Simulation summary

L11 PtPd (11-20), 9.8 Å slab
functional: DFT-PBE
avg. NN distance rNN: 2.708 Å
film thickness t from the outermost nuclear positions: 8.361 Å
minimum atomic pair distance r_min: 2.655 Å

TiTaAl4 (010) [No. 38], 5.9 Å slab
functional: SevenNet-l3i5 (machine-learned potential)
surface formation energy: 1.85 J/m2

Pt3CuAl4 [R3]
functional: DFT-PBE
remark: doubtful: the average over energy may be far from the value at the Fermi level itself, and can even change the other way
density of electronic states g(E) within roughly 0.4 eV on either side of the Fermi level: 0.217 states/eV per atom

Ga3Al3As5P [Cm]
functional: DFT-PBEsol
V/N: 22.4 Å^3/atom

Pt2Si [I4/mmm], (100) surface, 5.9 Å film
functional: DFT-PBEsol
density of electronic states g(E) within roughly 0.2 eV on either side of the Fermi level: 0.312 states/eV per atom

rock-salt HfN (001) [No. 225], 13.6 Å slab
functional: DFT-PBEsol
remark: doubtful: it includes the strain energy of another functional's geometry
surface formation energy: 1.73 J/m2

BaMg2Tl [No. 225]
functional: PBE+D3(BJ)
remark: doubtful
density of electronic states g(E) within roughly 0.2 eV on either side of the Fermi level: 0.345 states/eV per atom

BaGa2H2 [P-3m1], Si substituting for Ga, 1 in 12
functional: DFT-PBEsol
density of electronic states g(E) within roughly 0.4 eV on either side of the Fermi level: 0.112 states/eV per atom

W2NbS4Se2 [Cm], sheet, 1 layer
functional: r²SCAN+D3(BJ)+SOC
E_vac − EF: 5.71 eV

BiSbI6 [R3]
functional: PBE+D3
computed minimum vertical band gap: 2.138 eV

HfTa2Si6, (001) film, film thickness ca. 13 Å, {0001} surface in the underlying hexagonal setting, V substitution at the outermost Si positions
functional: DFT-PBEsol
avg. NN distance rNN: 2.584 Å
thickness t measured between outermost atomic centres: 11.30 Å
distance from a substituted site to the nearest host atom in the film: 2.575 Å

NbSi3C4 [No. 156], P_C (site 2 of 4), 1 out of 16
functional: DFT-PBEsol
density of electronic states g(E) within roughly 0.4 eV on either side of the Fermi level: 0.296 states/eV per atom

ordered Al0.25In0.75Sb0.5As0.5 [No. 35]
functional: MACE-MPA-0 (machine-learned potential)
polycrystalline shear modulus in the Voigt-Reuss-Hill approximation: 20.13 GPa
Young's modulus E in the Hill approximation: 53.01 GPa
maximum zone-centre vibrational frequency of the computational cell: 300.4 cm⁻¹
enthalpy of mixing ΔH_mix from the P-43m end members AlIn3As4 and AlIn3Sb4: 18.80 meV per atom
Poisson's ratio (Voigt–Reuss–Hill average): 0.317
Vickers hardness (empirical model): 3.040 GPa

GeSi2N4 (010) [No. 11], 7.4 Å slab
functional: PBE+D3(BJ)
computed energy band gap: 1.08 eV

ordered AgCl0.6I0.2Br0.2 [No. 44]
functional: DFT-PBEsol
V/N: 22.1 Å^3/atom

ferroelectric LiNbO3 (11-20), 7.8 Å slab
functional: HSE06@PBE
computed minimum vertical band gap: 4.917 eV
experiment: bulk LiNbO3 (R3c): smallest direct gap 3.8 eV (single crystal, optical absorption)

CdHgSSe [R3m], (11-20) surface, 8.4 Å film
functional: Stillinger-Weber (force field)
surface formation energy: 0.72 J/m2

BNbO4 [I41/amd]
functional: DFT-PBE
formation energy per atom: -2.57 eV per atom

ordered W0.5Mo0.5SSe [No. 187], Sb_W, 11.1% Sb doping
functional: PBE+D3(BJ)
a: 3.253 Å
c-axis lattice parameter: 12.35 Å
average distance from the dopant site to its 6 nearest neighbors: 2.578 Å
lattice volume change on a per-atom basis: 1.738 %

Si2SnGe [P4/mmm], (110) surface, 5.4 Å film
functional: DFT (r2SCAN)
remark: doubtful
density of electronic states g(E) within roughly 0.2 eV on either side of the Fermi level: 0.341 states/eV per atom

TiVMnCo (110) [No. 99], 8.2 Å slab
functional: DFT-PBEsol
E_vac − EF: 4.55 eV

Li2ZnGeO4 (010) [No. 12], 4.4 Å slab
functional: PBE+D3
ionization energy: 5.26 eV

ordered Hf0.5Zr0.5O2 [No. 7], Cu_i⁰, 24-atom cell, chemical potentials of the pure elements
functional: SevenNet-l3i5 (machine-learned potential)
defect formation energy: 3.61 eV

Pb2SnSe3 (100) [No. 139], 6.4 Å slab
functional: r²SCAN+rVV10
E_vac − EF: 4.23 eV